## thermal ALD of Ru on Ru(0001) from Ru(cymene)(chd), then HI, then H2, doses: 10 Pa for 2 s then 100 Pa for 10 s then 100 Pa for 10 s, with 5 s purges, chd: 1,3-cyclohexadiene, cymene: p-cymene
a mean-field microkinetic model on rev-vdW-DF2 (worse than guessing on published processes) results
remark: this model missed its lab check; the model has no sink for the precursor's carbon, so any that stays limits growth; no growth of Ru, with solid C favoured; that may be false, as this functional puts deposition too far uphill
net Ru atom uptake per ALD cycle at 300 °C: 0.00 atoms/nm²
net Ru atom uptake per ALD cycle at 400 °C: 0.11 atoms/nm²

## thermal ALD of RuSi on Ru/Si-terminated CsCl-type RuSi(110) from [RuCl2(CO)3]2, then SiH4, then H2, doses: 10 Pa for 2 s then 100 Pa for 10 s then 100 Pa for 10 s, with 5 s purges
a mean-field microkinetic model on r2SCAN+rVV10//rev-vdW-DF2 (worse than guessing on published processes) results
remark: this model missed its lab check; growth from the precursor alone may be false; the model has no sink for the precursor's carbon, so any that stays limits growth; some by-products' volatility is assumed; self-limited growth, off the film's composition; the amount may depend on the film's assumed reach
net Ru atom uptake per ALD cycle at 300 °C: 15 atoms/nm²
net Si atom uptake per ALD cycle at 300 °C: 22 atoms/nm²